DFT results

[GGA-PBEsol] AlC2Nb4P in P-6m2: formation energy = -0.74 eV per atom
[DFT-LDA] SiTa2 in I4/mcm, In dopant on a Si site, 1 out of 8: density of states within about 0.4 eV of the Fermi level = 0.617 states/eV per atom
[r²SCAN] O2SSm2 in P-3m1: largest spin moment on one atom = 4.852 μB
[GGA-PBEsol] WNi2 in Immm, (110) surface, 4.2 Å film: density of states within about 0.2 eV of the Fermi level = 1.017 states/eV per atom